| Compound | Case | Functional | Remark | ΔE relative to R3m [meV/atom] |
|---|---|---|---|---|
| 6H-silicon carbide | starting from P63mc structure 1 | WC | doubtful: it includes the strain energy of another functional's geometry | -0.45 |